Simulation summary

We ran OFR2 on a neutral Au interstitial (Au_i) in Au1 La4 Pt3 in Pmm2 (pure-element reservoirs, 32-atom supercell) (remark: doubtful: it includes the strain energy of another functional's geometry) and found that its defect formation enthalpy ΔH_f is 0.54 eV.
When Ga5 Ge6 O30 Sc7 in P1 is calculated with r2SCAN+rVV10 (remark: doubtful: it includes the strain energy of another functional's geometry), the formation energy is -2.66 eV per atom.
When a (100) slab of Cl1 Cu1 I1 in P-1 (film thickness 12.1 Å) is calculated with PBEsol+DMFT, the theoretical E_g is 0.00 eV.
We ran r²SCAN on C2 Hf3 N2 Zr1 in R3m and found that its formation energy is -1.58 eV per atom.
When a (100) slab of Pb5 S3 Se1 Te1 in Imm2 (film thickness 6.4 Å) is calculated with LDA (remark: doubtful: it includes the strain energy of another functional's geometry), the surface energy is 0.67 J/m2.
We ran HSE06 on a neutral Cl vacancy (5-fold site) in CsAgCl3 in I4/mmm (40-atom cell, from the pure elements) (remark: doubtful: it includes the strain energy of another functional's geometry) and found that its defect formation enthalpy ΔH_f is 0.36 eV.
We ran PBEsol on a substitutional Hf impurity at the Mo site (Hf_Mo) (next to 1 Mo, 3 Ta and 4 W) in Mo4 Ta2 W3 in P-3m1 (1 out of 16) and found that its energy of substitution is 0.40 eV.
When Al2 O6 Pb1 Sn1 in Amm2 is calculated with r²SCAN, the formation energy is -2.30 eV per atom.
We ran PET-OMat-S (machine-learned potential) on a substitutional As impurity at the S site (As_S) (4-fold site) in Bi2 O1 S2 in Cmme (1 out of 12) (remark: doubtful: it includes the strain energy of another functional's geometry) and found that its energy of substitution is 1.36 eV.
We ran r2SCAN-L on a substitutional Nb impurity at the Co site (Nb_Co) in CsCl-type CoSi in Pm-3m (x_Nb = 25%) and found that its density of states within about 0.4 eV of the Fermi energy is 0.481 states/eV per atom and its degree of spin polarisation around E_F is -6.80 %.
We ran r²SCAN on a neutral vacancy on the Zn sublattice (V_Zn) (site 2 of 2) in Cu1 Rh4 Zn3 in I4/mmm (32-atom host supercell) and found that its average outward relaxation of the first-neighbor shell around the defect is -0.120 Å and its greatest distance moved by any host atom is 0.172 Å.
When a substitutional Li impurity at the Au site (Li_Au) (10-fold site) in Au2 Cu1 Sn1 in R3m (1 out of 16) is calculated with r²SCAN, the energy of substitution is -0.55 eV.
We ran r2SCAN+rVV10+SOC on a (100) slab of Pb2 Se1 Sn2 Te3 in C2/m (film thickness 21.8 Å) (remark: doubtful: it includes the strain energy of another functional's geometry) and found that its surface energy is 0.50 J/m2.
When a neutral In vacancy (site 2 of 2) in CsKIn2I4 in P2/m (32-atom cell) is calculated with r²SCAN, the net spin magnetisation per cell is 1 Bohr magnetons and the highest spin magnetic moment among all atomic sites is 0.172 Bohr magnetons.
We ran PET-OMAD-S (machine-learned potential) on a neutral vacancy on the Ag sublattice (V_Ag) in Ag1 Bi6 Pt1 in R-3 (pure-element reservoirs, 32-atom supercell) and found that its defect formation enthalpy ΔH_f is 0.28 eV.
We ran HSE06 on the (110) surface of Co4ZnGa3 in P4/mmm (4.0 Å film) (remark: doubtful) and found that its electron work function is 4.38 eV.